A (100) film of BaRuIrAs2 (≈8 Å thick, Ru → Rh substitution at the outermost Ru sites) was studied in HSE06 (remark: doubtful), where its work function equals 4.16 eV.
The (11-20) surface plane of Ti2GeN (R-3m, #166) (t_film = 6.0 Å) was studied in r2SCAN+SOC, where its surface energy equals 1.86 J/m2.
A neutral Te self-interstitial (Te_i) in La8P3NTe4 (R-3m, #166) (32-atom supercell, referenced to the pure elements) was studied in r2SCAN+SOC (remark: doubtful: it includes the strain energy of another functional's geometry), where its formation energy equals -1.46 eV.
A neutral Hf vacancy (V_Hf) in HfMoCr4 (F-43m, #216) (24-atom supercell, referenced to the pure elements) was studied in r2SCAN, where its formation energy equals 4.12 eV.
Within r2SCAN, a neutral Zn vacancy (V_Zn) (next to 1 Ga and 2 Zn) in Hf2Zn3Ga (Pmm2, #25) (supercell of 36 atoms) is found to have a density of states within about 0.4 eV of the Fermi level of 0.436 states/eV per atom.
The (010) surface plane of Ge3Se2Te (P2_1/m, #11) (t_film = 10.1 Å) was studied in HISS, where its calculated band gap equals 0.84 eV.
The (010) surface of In3AlN3P (Cm) (10.7 Å film) was studied in LDA (remark: doubtful: it includes the strain energy of another functional's geometry), where its surface energy equals 1.32 J/m2.
Within TM, a sheet of SnPt2S2Se4 (C2/m, #12) (1L) is found to have an ionization energy of 5.99 eV.
The (100) surface plane of K2SbBr5 (C2, #5) (t_film = 11.8 Å) was studied in LDA, where its ionization energy equals 6.30 eV.
Within r2SCAN+SOC, Hf2ZrCrN4 (Pmmm) is found to have a density of states within about 0.4 eV of the Fermi level of 0.317 states/eV per atom, a largest spin moment on one atom of 2.986 μB and a largest orbital moment on one atom, in size of 0.014 μB.
The (101) surface plane of Zr5Ga3 (I4/mcm, #140) (t_film = 4.8 Å) was studied in HSE06, where its calculated band gap equals 0.00 eV. Measurements on bulk Zr5Ga3 (phase not stated) find a band gap of 0 eV (a metal, no gap).
A neutral Ti antisite on the Te site (Ti_Te) (site 2 of 4) in ordered Hf0.75Ti0.25SeTe (P3m1, #156) (36-atom supercell, referenced to the pure elements) was studied in BEEF-vdW (remark: doubtful: it includes the strain energy of another functional's geometry), where its formation energy equals 2.93 eV.
Within HSE06, the (001) surface plane of RhCo2 (P4/nmm, #129) (t_film = 10.4 Å) is found to have a density of states within about 0.2 eV of the Fermi level of 0.551 states/eV per atom, a spin polarisation near the Fermi level of -56.50 % and a largest spin moment on one atom of 2.164 μB.
Ga substituting for Pt in Sr4Pt2Au (R-3m) (25% Ga) was studied in MN15-L, where its density of states within about 0.4 eV of the Fermi level equals 0.633 states/eV per atom.
Within LDA, Ag substituting for Cu in LaYPdCu (F-43m) (1 in 8) is found to have a density of states within about 0.4 eV of the Fermi level of 0.812 states/eV per atom.
Sn substituting for Al in MnAl12 (Im-3) (1 in 24) was studied in r2SCAN+rVV10, where its substitution energy equals 0.81 eV.
The (110) surface plane of wolframite-type scandium tantalate (t_film = 11.0 Å) was studied in TASK, where its electron affinity equals 2.18 eV.
Within vdW-DF3-opt1, the (11-20) surface of MgB (R-3m) (6.2 Å film) (remark: doubtful) is found to have a density of states within about 0.2 eV of the Fermi level of 0.348 states/eV per atom.
Within BEEF-vdW, a neutral Sn self-interstitial (Sn_i) in Ag4GaSn (C2/m, #12) (supercell of 24 atoms) is found to have a density of states within about 0.4 eV of the Fermi level of 0.289 states/eV per atom.
Within r2SCAN, the (010) surface plane of Ca2PdAu (P2_1/m, #11) (t_film = 4.5 Å) is found to have a mean distance to the nearest neighbour of 2.810 Å, a distance between the film's outermost nuclei of 2.370 Å and a shortest distance between two atoms of 2.780 Å.
A Ga dopant on an Au site (Ga_Au) in Pd2Au (I4/mmm, #139) (substituted fraction x = 1/9) was studied in r2SCAN, where its density of states within about 0.4 eV of the Fermi level equals 1.022 states/eV per atom.
Within BEEF-vdW, ordered Mo1.5W1.5Ir2Ni (Imm2, #44) is found to have a density of states within about 0.4 eV of the Fermi level of 0.804 states/eV per atom.
A Cu dopant on an Au site (Cu_Au) in Y3Ru2Au (P4/mmm, #123) (substituted fraction x = 1/4) was studied in r2SCAN, where its density of states within about 0.4 eV of the Fermi level equals 0.489 states/eV per atom.
As substituting for Sn in Zr5GaSn3 (P63/mcm) (1 in 12) was studied in HSE06, where its density of states within about 0.4 eV of the Fermi level equals 0.481 states/eV per atom.